DFT results

compound	system	method	remark	E_B(W 4f7/2) (E_F = 0, calibrated to one experimental line) [eV]	XPS chemical shift of W 4f7/2 from the substrate component [eV]
clean (110) surface of tungsten	surface W atom (bonded to 10 W, and to C of the adsorbate; level with the adsorbate-free surface's top heavy atom; one of 2 alike) beside reacted HfCp2Me2 (split into C10H10Hf (on W) and 2 × CH3 (on W)), coverage 0.88 per nm²	PBEsol ΔSCF on r²SCAN+rVV10 geometries	its lab check passed, but had no case like this; other products may be lower	31.17	-0.22